Simulation summary

Y2MnNiCo2 in Pmna, no. 53, 2 + 2 superlattice by MACE-MPA-0 (machine-learned potential) → shear modulus (VRH average) 37.05 GPa, VRH-averaged elastic modulus E 99.01 GPa, Poisson's ratio (Hill) 0.336, polycrystalline longitudinal sound velocity 4.571 km/s, polycrystalline shear wave velocity 2.271 km/s, elastic Debye temperature θ_D 302.6 K
ordered Sr0.5Ca0.5H2 in P4/mmm, no. 123, 1 + 1 superlattice by PET-OMat-S+D3(BJ) (machine-learned potential) → shear modulus (VRH average) 32.64 GPa, VRH-averaged elastic modulus E 76.98 GPa, Poisson's ratio (Hill) 0.179, polycrystalline longitudinal sound velocity 5.775 km/s, polycrystalline shear wave velocity 3.610 km/s, elastic Debye temperature θ_D 484.9 K
ordered Hf0.5Zr0.5TiN in Pm, no. 6, 1 + 1 superlattice by PET-MAD-S 1.6 (machine-learned potential) → shear modulus (VRH average) 111.9 GPa, VRH-averaged elastic modulus E 277.7 GPa, ω_max(Γ) of the simulation cell 566.2 cm⁻¹
CuAu-ordered In0.5Ga0.5Sb in P-4m2, no. 115, 1 + 1 superlattice by PET-OMat-S (machine-learned potential) → shear modulus (VRH average) 21.04 GPa, VRH-averaged elastic modulus E 53.44 GPa, Poisson's ratio (Hill) 0.270, H_V (empirical estimate) 3.177 GPa, polycrystalline longitudinal sound velocity 3.534 km/s, polycrystalline shear wave velocity 1.983 km/s